formula, symmetry, case, theory, remark, result
ZrSi2-type hafnium digermanide, -, "neutral germanium vacancy (8-fold site), cell size N_atoms = 30", rev-vdW-DF2, -, electronic density of states near the Fermi level (within about 0.4 eV) 0.278 states/eV per atom
SnNi2Se2S, C2/m, -, r2SCAN, -, "longitudinal wave speed cL in a polycrystal 4.005 km/s; speed of sound (shear waves, polycrystal) 2.134 km/s; elastic-constant Debye temperature TD 268.7 K"
SrSi2-type barium disilicide, -, "sulfur substituting for silicon, 1 out of 32", HSE06, doubtful, calculated occupied-unoccupied gap 0.189 eV
PdRbF6, -, "(11-20) film, approximately 8 Å thick, indexed in the unit cell of the ordered structure", WC, -, calculated energy gap 0.00 eV
HfZrV4, F-43m, "Mn substituting for Hf, 1 in 4", PBEsol, -, electronic density of states near the Fermi level (within about 0.4 eV) 1.646 states/eV per atom; degree of spin polarisation around EF -0.29 %; largest local spin magnetic moment μ_spin 2.372 Bohr magnetons
CaMgPd, Pnma, "(100) surface, 14.5 Å film", r2SCAN+SOC, -, electronic density of states near the Fermi level (within about 0.2 eV) 0.392 states/eV per atom
tetragonal Ti5Se4, "I4/m, No. 87", "magnesium substituting for titanium (12-fold site), 1 out of 15", r2SCAN+SOC, -, electronic density of states near the Fermi level (within about 0.4 eV) 0.695 states/eV per atom
orthorhombic AgNa2Cl3(100) surface, "Immm, No. 71", film 7.9 angstroms in thickness, mBEEF, -, conduction band minimum below the vacuum level 3.17 eV